Calculated properties

- reaction Rh(C2H4)2(Cp)* + O* → Rh(C2H4)2* + cyclo[CH(O)CHCHCHCH]* on Rh(100): harmonic transition-state theory on RPBE//rev-vdW-DF2 (remark: the saddle is only one stage's, and another may be higher; DFT didn't follow the whole path) log10 of the reverse rate constant in s⁻¹ at 300 °C, per site at unit coverages -6.0
- Si2CN4 [Aea2], Ta on C's site, with chemical potentials relative to the elements of -3.38 eV for Ta and 0 eV for C: r²SCAN with HSE06 band edges (remark: the host itself is unstable; the chemical potentials are unsure; not converged with the cell's size; an unsure finite-size correction; not checked against measurements) ΔE<sub>f</sub>(q = -3) with the Fermi energy at the VBM 16.86 eV, ΔE<sub>f</sub>(q = -4) with the Fermi energy at the VBM 23.32 eV, ΔE<sub>f</sub>(q = -5) with the Fermi energy at the VBM 28.89 eV
- amorphous InGaZnO_x (In/Ga/Zn molar ratio 2/1/1), O atom (bonded to 1 In and 2 Ga; 2.86 Å from the defect) at an O vacancy holding one H (charge +1; as H on metal; the missing O was bonded to 3 In and 1 Zn; nearest metals In at 2.0 Å, Zn at 2.0 Å, In at 2.3 Å, In at 2.4 Å and Ga at 3.2 Å): r2SCAN meta-GGA (remark: such values missed their lab check; a learned potential made the glass) oxygen-17 quadrupolar coupling C_Q 5.42 MHz, electric-field-gradient (EFG) asymmetry η 0.89
- non-polar orthorhombic HfO<sub>2</sub> (space group Pbcn) co-doped with 3.12 cat.% La and 3.12 cat.% P, zero pressure, one Hf<sub>30</sub>LaPO<sub>64</sub> SQS: DFT (PBEsol) (remark: not checked against measurements) pseudocubic short-axis length 4.944 angstrom, second-longest pseudocubic lattice parameter 5.198 angstrom, largest of the three pseudocubic cell lengths 5.702 angstrom
- zircon-type hafnium(IV) silicate, hafnium-site tin (Sn<sub>Hf</sub>), charge +1, spin 1/2, about C1 symmetry, nucleus: O with 1 Si at 1.61 Å, 1 Sn at 2.22 Å and 1 Hf at 2.26 Å, 2.52 Å from the atom with the most spin: HSE06 hybrid DFT p contribution to the site's PAW-sphere spin magnetisation 0.042 electrons
- alpha-aluminum(III) oxide [R-3c, #167], hafnium-hafnium pair (Hf<sub>Al</sub>–Hf<sub>Al</sub>), charge 0, spin 1, about Ci symmetry, nucleus: O with 3 Al at 1.83 to 1.98 Å and 1 Hf at 2.08 Å, 2.08 Å from the atom with the most spin, mean of 2 alike: PBEsol on HSE06 geometries (remark: the ground state is unsure) ¹⁷O hyperfine coupling (A<sub>xx</sub> + A<sub>yy</sub> + A<sub>zz</sub>)/3 -3.04 MHz, uniaxial hyperfine constant b of the oxygen-17 nucleus (A∥ = a + 2b) -1.18 MHz, site spin magnetisation (Voronoi-cell integration) 0.044 electrons
- non-resonant production of the fragment ion pair Cr⁻ + C<sub>6</sub>H<sub>6</sub>⁺ by electron impact on gaseous Cr(C<sub>6</sub>H<sub>6</sub>): CCSD(T)//ωB97X-D3(BJ) (remark: not checked against measurements) minimum energy thermochemically required for the reaction at 0 K 8.91 eV
- Pca2₁ ZrO<sub>2</sub> with 6.25% Ga on cation sites, compensated by vacancies on 1.56% of O sites, (111) film with ε<sub>xx</sub> = ε<sub>yy</sub> = -1% in the film plane, one Zr<sub>30</sub>Ga<sub>2</sub>O<sub>63</sub> SQS supercell, homogeneous reversal via space group Pbcm, O atoms traversing the cation planes: HSE06 on r²SCAN+rVV10 geometries (remark: the polar phase is strongly distorted) calculated band gap (at the transition state) 5.0 eV
- monoclinic hafnium(IV) oxide, scandium-lithium pair (Sc<sub>Hf</sub>–Li<sub>i</sub>), most stable configuration of each charge state: HSE06 hybrid DFT (remark: the supercell may bias an open shell's anisotropy; not checked against measurements) formation energy shift per percent of tensile biaxial (001) strain, q = +1, at E<sub>F</sub> = E<sub>V</sub> -26 meV/%, strain derivative of the defect formation energy under uniaxial tension along [100], charge state +1, Fermi level at the VBM -11 meV/%
- (101) surface of α-cristobalite SiO<sub>2</sub> with OCH<sub>3</sub> at a coverage of 4.9 nm⁻², C atom (in CO; bonded to O, and to O and C of the surface) of reacted CO (turned into C2H3O (with CH3 from the slab, on O)), surface coverage 0.61 nm⁻²: HSE06 ΔSCF on r²SCAN+rVV10 geometries (remark: not checked against measurements; other products may be lower; less sure, as electrons probably drifted into a level that the hole pulls down) C 1s binding energy minus that of C bonded to O in gaseous CO -2.50 eV
- rutile tin(IV) oxide, aluminum-antimony pair (Al<sub>Sn</sub>–Sb<sub>Sn</sub>), charge +1, spin 1/2, about C1 symmetry, nucleus: Al with 6 O at 1.85 to 2.12 Å, part of the defect, 2.12 Å from the atom with the most spin: HSE06 hybrid DFT ²⁷Al quadrupolar coupling constant -3.69 MHz, EFG asymmetry (V<sub>xx</sub> − V<sub>yy</sub>)/V<sub>zz</sub> 0.72, site spin magnetisation (Voronoi-cell integration) -0.007 electrons, s-orbital spin population in the atom's PAW sphere -0.001 electrons, p contribution to the site's PAW-sphere spin magnetisation -0.003 electrons, d-projected spin magnetization within the atom's PAW sphere -0.002 electrons
- diffusion of the pair of substitutional Mo and a vacancy on Al sites along the (211) twin boundary in θ-CuAl2: RPBE (remark: not checked against measurements; a lower path may exist) diffusion barrier along [01-1] 1.32 eV, migration energy barrier for the in-plane direction perpendicular to [01-1] 1.32 eV, minimum migration barrier over directions, relative to the bulk value 0.12 eV, migration barrier in the easiest direction minus the bulk's, plus the segregation energy -0.66 eV
- two-layer WSSe stack with atomic planes Se, W, S, S, W, Se from bottom to top, in the intermediate stacking halfway between AbA BcB and AbA CaC, ε<sub>xx</sub> = ε<sub>yy</sub> = -4%, atomic planes listed from the bottom, A/B/C for anions and a/b/c for cations: DFT-LDA (remark: not checked against measurements) total energy relative to the AbA BcB configuration 16.38 meV per unit cell, interlayer distance between facing atomic planes 3.101 angstrom
- gas-phase dissociative ionization e⁻ + As(NEt2)2(OH) → As(NEt2)(OH) + NEt2⁺ (rearranged) + 2 e⁻: PBE0-D3(BJ)//ωB97X-D3(BJ) (remark: not checked against measurements) minimum energy thermochemically required for the reaction at 0 K 7.53 eV
- amorphous Ga-Zn oxide (Ga:Zn = 1:1), Zn atom (bonded to 4 O at 1.90 to 2.29 Å), defect-free, quenched sample 3: r²SCAN with semicore states (remark: such values missed their lab check; a learned potential made the glass) nuclear quadrupole coupling constant C_Q of ⁶⁷Zn 35.7 MHz
- gaseous GeCl3(OSiH3), name: trichloro(siloxy)germane: binary-encounter-Bethe (BEB) theory on Hartree-Fock orbitals with an ωB97M-V threshold (remark: not checked against measurements) Maxwellian EII rate coefficient at kT_e = 2 eV 1.7e-16 m³/s
- hexagonal molybdenum monocarbide (MoC) [P-6m2, #187], molybdenum-site nickel (Ni<sub>Mo</sub>): PBEsol on r²SCAN geometries (remark: not checked against measurements) Ni impurity formation energy, referenced to bulk Ni and bulk Mo 3.05 eV
- SnF<sub>4</sub> surface with (001) orientation, ligand transfer F* + BCl3 → Cl* + BFCl2, which hands Cl to a top Sn atom (originally bonded to 6 F; already with 2 Cl in place of as many F), in-plane supercell area: 1.65 nm2: HSE06-D3(BJ)//r²SCAN+rVV10 (remark: not checked against measurements; the product has a lower form) reaction energy ΔE = E(separated products) − E(separated reactants) 0.14 eV
- cubic vanadium(IV) carbide (VC) [Fm-3m, #225], oxygen interstitial (O<sub>i</sub>), host C forced off its site and replaced there by O, exposed to 1 bar O<sub>2</sub> gas, compound formation suppressed: r2SCAN meta-GGA (remark: not checked against measurements; run without spin, though r2SCAN would give the crystal moments) common logarithm of the equilibrium O-to-host atom ratio in solid solution at 100 °C -7.0, common logarithm of the equilibrium O-to-host atom ratio in solid solution at 400 °C -5.6, common logarithm of the equilibrium O-to-host atom ratio in solid solution at 800 °C -4.8
- cubic ordered In<sub>0.25</sub>Al<sub>0.75</sub>As [P-43m, #215], arsenic-site hydrogen (H<sub>As</sub>), alloy with ordered site occupancies: G0W0@r²SCAN + r²SCAN relaxation energies (remark: not converged with the cell's size; not checked against measurements) trap level E<sub>t</sub> − E<sub>v</sub> (2+/0) 0.78 eV, trap level E<sub>t</sub> − E<sub>v</sub> (0/−) 1.75 eV, trap level E<sub>t</sub> − E<sub>v</sub> (−/2−) 1.86 eV
- wurtzite aluminium nitride, sulfur-vacancy pair (S<sub>N</sub>–V<sub>Al</sub>), total magnetization (μB): 2 for q = 0, 1 for q = -1, metastable minimum for q = -1: r²SCAN + one-dimensional multiphonon theory with HSE06 coupling (remark: other routes probably dominate; such values missed their lab check badly, and real capture can be far faster) hole capture cross section by direct multiphonon emission at 300 K for the defect in charge state -1 3.3e-18 cm²
- tetragonal TiTaN<sub>2</sub> [I4<sub>1</sub>/amd, #141], vacancy-mediated cadmium diffusion, ordered alloy, substitutional on the N site, paired with a N vacancy: optB86b-vdW on r²SCAN geometries (remark: not checked against measurements; activation energies built on it missed their lab check) diffusion barrier along [010] 2.64 eV, upper bound on the 3D migration barrier 2.71 eV, energy of the highest solute–vacancy exchange transition state above the lowest-energy solute–vacancy pair 1.73 eV
- amorphous InGaZnO_x (In/Ga/Zn molar ratio 2/1/3), Ga atom (bonded to 4 O; 2.90 Å from the defect) at an O vacancy holding two H (charge +2; as one H on metal and a hydroxyl; the missing O was bonded to 3 In and 1 Zn; nearest metals In at 2.1 Å, In at 2.1 Å, Zn at 2.5 Å, In at 2.6 Å and Zn at 3.2 Å): r2SCAN meta-GGA (remark: such values missed their lab check; a learned potential made the glass) ⁷¹Ga quadrupole coupling constant (C_Q) 15.9 MHz, electric-field-gradient (EFG) asymmetry η 0.76
- aqueous reaction with reactants H<sub>2</sub>O and Sn(OH)<sub>3</sub>(OSiF<sub>3</sub>) and products SiF<sub>3</sub>(OH) and Sn(OH)<sub>4</sub>, 1 mol dm⁻³ in pure water, undissociated forms, no explicit solvent: LC-ωPBE-D3(BJ)/SMD//B3LYP-D4 (remark: checked against only a few measurements) ΔG of reaction (25 °C) 3.6 kJ mol⁻¹
- InGaZnO4 [P2/m], Hf on In's site next to interstitial F, with its cations ordered, on the In site with 6 O neighbours at a mean 2.19 Å, net spin 1 μB at charge +1 and 0 μB at charge 0, in a metastable form at charge +1: HSE06 hybrid DFT (remark: such energies were too low in their lab check) vertical photoluminescence energy for electron capture at charge +1 0.73 eV, E<sub>abs</sub> for hole photoemission to the valence band from q = +1 (vertical) 2.29 eV
- gallium zinc oxide (amorphous, 5 Ga per 1 Zn), Ga atom (bonded to 4 O; 3.12 Å from the defect) (the lower in coupling of 2 such) at an O vacancy holding one H (charge -1; as H on metal; the missing O was bonded to 2 Ga and 1 Zn; nearest metals Ga at 1.6 Å, Ga at 1.6 Å, Zn at 2.3 Å, Ga at 2.9 Å and Ga at 3.1 Å): HSE06 on r²SCAN geometries (remark: such values missed their lab check; a learned potential made the glass; metals trap two of the electrons) ⁷¹Ga quadrupole coupling constant (C_Q) -10.9 MHz
- zero-bias junction of w-Al<sub>0.67</sub>Sc<sub>0.33</sub>N(0001) with Ti-terminated TiN(111) on both sides, d = 8 cation planes, chain-ordered alloy, rock-salt TiN strained to the film, ideal abrupt interfaces, one domain, Pt for the metal of the first electrode plane at the top interface, polarized away from the top interface: LDA on r²SCAN+rVV10 geometries (remark: not checked against measurements; the electrode is strained by up to 5.6%; an electrode reconstructed) change of the top interface's conduction-band barrier relative to the unmodified interface 0.85 eV
- amorphous In2O3, In atom (with a share of the trapped electrons; neighbours O at 2.21, 2.22, 2.24, 2.29 and 2.49 Å; nearest metal In at 2.99 Å; 1.98 Å from the defect) at an O vacancy with one H 2.5 Å away (charge -1; as H on metal; the missing O was bonded to 3 In; the metals nearest to the vacant site are In at 1.7 Å, In at 2.0 Å, In at 2.5 Å, In at 3.3 Å and In at 4.0 Å): HSE06 on r²SCAN geometries (remark: such values missed their lab check, which had only other elements; a learned potential made the glass; it may ionize in a larger cell; metals trap two of the electrons, and in HSE06 such forms are almost never as stable as charge +1) QCC C_Q for In-115 213 MHz, electric-field-gradient (EFG) asymmetry η 0.19
- reaction NiCp(NO)(g) → Ni(s) + 5/2 C2H2(g) + NO(g): CCSD(T) with measured sublimation enthalpies change in enthalpy on reaction, ΔH, at 298 K 5.38 eV
- cubic zirconium(IV) carbide (ZrC) [Fm-3m, #225], one O atom captured by the Zr monovacancy, 5 Zr neighboring O, off-lattice displacement of host C, counting the cost of forming the vacancy, O and Zr chemical potentials from gas-phase O<sub>2</sub> and elemental Zr: PBEsol on rescaled r²SCAN geometries (remark: not checked against measurements) heat of solution without zero-point correction 2.35 eV, energy of solution corrected for zero-point vibrations using r2SCAN frequencies 2.37 eV
- short-circuited capacitor of tetragonal P4mm PbTiO<sub>3</sub> (001) between a SrO-terminated SrRuO<sub>3</sub>(001) bottom electrode and an Ir(001) top electrode, 17 cation planes terminated by TiO<sub>2</sub>, cubic perovskite SrRuO<sub>3</sub> and fcc Ir electrodes strained to the film, abrupt, single domain, P pointing away from the top electrode, planes numbered from the top electrode: r²SCAN+rVV10 (remark: not checked against measurements) out-of-plane polar shift between the cation and anion sublattices at cation layer 13 0.28 angstrom, out-of-plane polar shift between the cation and anion sublattices at cation layer 14 0.35 angstrom, out-of-plane polar shift between the cation and anion sublattices at cation layer 15 0.26 angstrom, out-of-plane polar shift between the cation and anion sublattices at cation layer 16 0.31 angstrom, out-of-plane polar shift between the cation and anion sublattices at cation layer 17 0.20 angstrom
- short-circuited W(110)/Hf<sub>0.5</sub>Zr<sub>0.5</sub>O<sub>2</sub>(001)/W(110) capacitor with a polar Pca2_1 film, 8 cation planes thick, ordered alloy, bcc W strained to fit the film, abrupt single-domain model, polarization counted from cubic fluorite, with Ru in place of the metal of the electrode's first plane at its top interface, polarized toward the top interface, at the interface that the polarization points toward: r²SCAN+rVV10 (remark: not checked against measurements; an electrode reconstructed) areal density of O(film)–Ru(electrode) contacts 8.8 per nm², minimum O(film)–Ru(electrode) interatomic distance d<sub>min</sub> 2.11 angstrom, average O–Ru contact length (O in the film, Ru in the electrode) 2.19 angstrom, areal density of Hf(film)–Ru(electrode) contacts 15.1 per nm², minimum Hf(film)–Ru(electrode) interatomic distance d<sub>min</sub> 2.67 angstrom, average Hf–Ru contact length (Hf in the film, Ru in the electrode) 3.24 angstrom